Calculated properties

gas-phase ion-pair formation e⁻ + GaMePh → GaPh⁺ + CH3⁻ + e⁻ by ωB97M-V//ωB97X-D3(BJ) (remark: not checked against measurements) -> thermochemical onset at 0 K 8.97 eV